With r2SCAN, we obtain for monoclinic NiIr₂Zn in C2/m, monoclinic an ε1 at 633 nm of -12 and an imaginary permittivity ε″ at 633 nm of 24.
With r2SCAN, we obtain for monoclinic ZrPdZn₂ in P2₁/m, monoclinic an ε1 at 633 nm of -1.1 and an imaginary permittivity ε″ at 633 nm of 20.
With r2SCAN, we obtain for orthorhombic LaNiAl₄ in Cmcm, orthorhombic an ε1 at 633 nm of -1.6 and an imaginary permittivity ε″ at 633 nm of 25.
With r2SCAN, we obtain for tetragonal Ca₂Al in I4/mmm, tetragonal an ε1 at 633 nm of -9.5 and an imaginary permittivity ε″ at 633 nm of 9.0.